| Crystal | System | Functional | max. GeH restoring force [eV/Å] | Vertical displacement of GeH at maximum force [Å] | Ejection angle from the surface normal as the GeH clears the surface [°] | in-plane translational energy of GeH on leaving the surface [eV] | Internal kinetic energy of GeH at the moment of escape [eV] | Substrate kinetic energy as GeH escapes from the surface [eV] |
|---|---|---|---|---|---|---|---|---|
| Ge(110), with one H on each top Ge atom | recoil ejection of GeH from the surface, kick along the outward normal to the group GeH as a whole, which has 3 Ge-Ge bonds to the surface and whose Ge lies 1.26 Å below the highest atom, 1.36 nm² cell at 0 K, one trajectory after a recoil of 8.827 eV | r²SCAN molecular dynamics | 3.53 | 1.27 | 49 | 0.37 | 0.30 | 0.54 |